| crystal | system | functional | remark | infrared intensity (per cell, field normal to the surface) [km/mol] |
|---|---|---|---|---|
| OH-terminated α-cristobalite SiO$_2$(101) with 4.9 single Si-OH groups per nm² | band of the Si-O stretch of OH bonded to Al and Si (one mode per cell) at the reacting site after the step O-SiMe3* + AlMe3 → O-AlMe2* + SiMe4 (earlier: SiMe3(NMe2) binds at O-H and loses NMe2 as HNMe2), 1.6 nm² cell | rev-vdW-DF2 | not checked against measurements; the product may have lower forms; less sure, as it couples to atoms that were held | 20 |
| β-Si3N4(0001) with 6.0 NH2 and 6.0 NH per nm² | band of the N-H stretch of hydrogen-bonded NH2 bonded to Si (the higher in wavenumber of 2 such; one mode per cell) at the reacting site after the step N-HfCl(NH2)2* + NH3 → N-Hf(NH2)3* + HCl (earlier: HfCl4 binds at N-H and loses Cl as HCl, then NH3 replaces the grafted group's Cl with NH2, releasing HCl (twice)), 1.5 nm² cell | r2SCAN+rVV10 | not checked against measurements; the product may have lower forms | 28 |